Computed values

Bi2MgTiO6 (space group R3)
functional: r2SCAN
frequency of the strongest IR mode: 327 cm^-1
integrated intensity of the strongest infrared absorption band: 2581 km/mol
total infrared intensity: 11817 km/mol
maximum polar-mode LO frequency ω_LO: 711 cm^-1

AgCrF6 (space group P-1)
functional: r2SCAN+U and HSE06
frequency of the strongest IR mode: 543 cm^-1
integrated intensity of the strongest infrared absorption band: 1102 km/mol
total infrared intensity: 3196 km/mol
maximum polar-mode LO frequency ω_LO: 746 cm^-1

orthorhombic CrF8Mn2Sr (space group Cmmm)
functional: r2SCAN+U and HSE06
frequency of the strongest IR mode: 427 cm^-1
integrated intensity of the strongest infrared absorption band: 554 km/mol
total infrared intensity: 2864 km/mol
maximum polar-mode LO frequency ω_LO: 529 cm^-1

hexagonal OSb2Sr2Zn2 (space group P63/mmc)
functional: r2SCAN
frequency of the strongest IR mode: 497 cm^-1
integrated intensity of the strongest infrared absorption band: 1524 km/mol
total infrared intensity: 3376 km/mol
maximum polar-mode LO frequency ω_LO: 560 cm^-1

rhombohedral P2S3Se3Sn (space group R3)
functional: r2SCAN+rVV10 and r2SCAN
frequency of the strongest IR mode: 543 cm^-1
integrated intensity of the strongest infrared absorption band: 1087 km/mol
total infrared intensity: 2619 km/mol
maximum polar-mode LO frequency ω_LO: 558 cm^-1

Rb2Zn3S4 (space group Ibam)
functional: r2SCAN
frequency of the strongest IR mode: 194 cm^-1
integrated intensity of the strongest infrared absorption band: 487 km/mol
total infrared intensity: 2055 km/mol
maximum polar-mode LO frequency ω_LO: 330 cm^-1

orthorhombic CoFeO5P (space group Pnma)
functional: r2SCAN+U and HSE06
frequency of the strongest IR mode: 1003 cm^-1
integrated intensity of the strongest infrared absorption band: 1317 km/mol
total infrared intensity: 7394 km/mol
maximum polar-mode LO frequency ω_LO: 1188 cm^-1

chalcopyrite CuAlS2 (space group I-42d)
functional: r2SCAN
frequency of the strongest IR mode: 438 cm^-1
integrated intensity of the strongest infrared absorption band: 655 km/mol
total infrared intensity: 1337 km/mol
maximum polar-mode LO frequency ω_LO: 492 cm^-1